Crystal	Symmetry	Method	Remark	Energy relative to the P63mc phase [meV/atom]
hexagonal SiC	P6$_3$/mmc	PW91	doubtful: it includes the strain energy of another functional's geometry	813.6